DFT results

With r2SCAN, we obtain for monoclinic Pu2AcNa3S6 in No. 12 a number of electrons in occupied 6d states per Ac atom of 1.8, a number of electrons in occupied 5f states per Ac atom of 0.5, an actinium 5f band centre (filled states only, valence band top at zero) of -3.04 eV, a number of electrons in occupied 6d states per Pu atom of 2.0, a number of electrons in occupied 5f states per Pu atom of 5.3 and a plutonium 5f band centre (filled states only, valence band top at zero) of -0.59 eV.

With r2SCAN, we obtain for Y3CoC4 in P-1 a number of electrons in occupied 4d states per Y atom of 2.0, an occupied Y 4d band center relative to the Fermi level of -3.22 eV, a number of electrons in occupied 3d states per Co atom of 7.9, an occupied Co 3d band center relative to the Fermi level of -2.23 eV, a number of electrons in occupied 2p states per C atom of 3.2 and an occupied C 2p band center relative to the Fermi level of -5.11 eV.

With r2SCAN+rVV10, we obtain for rock-salt europium(II) telluride in No. 225 a number of electrons in occupied 5d states per Eu atom of 1.4, a number of electrons in occupied 4f states per Eu atom of 6.9, an occupied Eu 4f band center relative to the Fermi level of -0.30 eV, a number of electrons in occupied 5s states per Te atom of 1.6, an occupied Te 5s band center relative to the Fermi level of -11.62 eV and a number of electrons in occupied 5p states per Te atom of 4.5.

With r2SCAN, we obtain for UGeTe in I4/mmm a number of electrons in occupied 6d states per U atom of 2.7, a number of electrons in occupied 5f states per U atom of 2.9, an occupied U 5f band center relative to the Fermi level of -0.64 eV, a number of electrons in occupied 4s states per Ge atom of 1.4, an occupied Ge 4s band center relative to the Fermi level of -7.88 eV and a number of electrons in occupied 4p states per Ge atom of 2.5.